Computed values

cubic BiO₆ScSr₂ [Fm-3m] was studied in r2SCANh, where its total magnetic moment per atom equals 0.0 μB per atom.
Within r2SCAN, orthorhombic Ir₄ScZn₃ [Cmmm] is found to have a total magnetic moment per atom of 0.0 μB per atom.
Within r2SCAN, hexagonal NbTi₅ [P-62m] is found to have a total magnetic moment per atom of 0.0 μB per atom.
Within r2SCAN+rVV10, monoclinic Cs₃NiO₄ [P2₁/m] is found to have a total magnetic moment per atom of 0.0 μB per atom.
hexagonal Ag₃HgKS₃ [P-6c2] was studied in r2SCAN+rVV10, where its total magnetic moment per atom equals 0.0 μB per atom.
Within r2SCAN, cubic Be₂Cr [Fd-3m] is found to have a total magnetic moment per atom of 0.0 μB per atom.
Within HSE06, monoclinic AgLiO₄Rb₄ [C2/m] is found to have a total magnetic moment per atom of 0.0 μB per atom.
Within r2SCAN, hexagonal Cu₄Mg₂PbZn [P6₃/mmc] is found to have a total magnetic moment per atom of 0.0 μB per atom.
Within r2SCAN, monoclinic O₆TiU₂ [C2/c] (remark: the magnetic order is undecided) is found to have a total magnetic moment per atom of 0.4 μB per atom.
Within r2SCAN+rVV10, trigonal Cl₆Hg₂Pb [P-31m] is found to have a total magnetic moment per atom of 0.0 μB per atom.
Within r2SCAN, parkerite-type Bi₂Ni₃S₂ is found to have a total magnetic moment per atom of 0.0 μB per atom.
La2MoO6 [I-42m] was studied in r2SCAN+rVV10, where its total magnetic moment per atom equals 0.0 μB per atom.
orthorhombic Ag₂Cl₄Pd [Cmce] was studied in HSE06, where its total magnetic moment per atom equals 0.0 μB per atom.
hexagonal BeP₂Zr₂ [P6₃/mmc] was studied in rev-vdW-DF2, where its total magnetic moment per atom equals 0.0 μB per atom.
triclinic (H₃O)BPO₄(OH)·3H₂O [P1] was studied in r2SCAN+rVV10, where its total magnetic moment per atom equals 0.0 μB per atom.
Within PBE, orthorhombic Eu₂MgPd₂ [Immm] is found to have a total magnetic moment per atom of 2.8 μB per atom.
Within r2SCAN, cubic BC₃Th₄ [Pm-3m] is found to have a total magnetic moment per atom of 0.0 μB per atom.
Ba2LuBiO6 [I4/m] was studied in PBE, where its total magnetic moment per atom equals 0.0 μB per atom.
monoclinic Ca₂O₈Pt₃ [C2/m] was studied in r2SCAN+U+rVV10, where its total magnetic moment per atom equals 0.0 μB per atom.
CsHg4Cl5 [I4mm] was studied in r2SCAN+rVV10, where its total magnetic moment per atom equals 0.0 μB per atom.
monoclinic AgO₆ScZr₂ [P2/m] was studied in r2SCAN, where its total magnetic moment per atom equals 0.0 μB per atom.
Within r2SCAN, monoclinic Li₂O₇Pt₃ [C2/m] is found to have a total magnetic moment per atom of 0.0 μB per atom.
triclinic Cl₂Cu₅O₈Se₂ [P-1] was studied in r2SCAN, where its total magnetic moment per atom equals 0.0 μB per atom.
Within PBE, hexagonal Ga₃LaRu₂ [P6/mmm] is found to have a total magnetic moment per atom of 0.0 μB per atom.
Within r2SCAN+rVV10, CsBa2Br5 [I4/mcm] is found to have a total magnetic moment per atom of 0.0 μB per atom.
Within HSE06, hexagonal La₃LiS₇Si [P6₃] is found to have a total magnetic moment per atom of 0.0 μB per atom.
Within r2SCAN, tetragonal Ba₂CuO₆Os [I4/mmm] is found to have a total magnetic moment per atom of 0.3 μB per atom.
rock-salt OTi was studied in r2SCAN+rVV10, where its total magnetic moment per atom equals 0.0 μB per atom.
KNbF6 [Fm-3m] was studied in PBE, where its total magnetic moment per atom equals 0.0 μB per atom.
tetragonal Br₆K₂Sn [P4/mnc] was studied in r2SCAN+rVV10, where its total magnetic moment per atom equals 0.0 μB per atom.
Within r2SCAN+rVV10, trigonal Br₆CaCs₂Y [P-3m1] is found to have a total magnetic moment per atom of 0.0 μB per atom.
fresnoite-type Cs₂O₈V₃ was studied in r2SCAN+U (remark: the magnetic order is undecided), where its total magnetic moment per atom equals 0.1 μB per atom.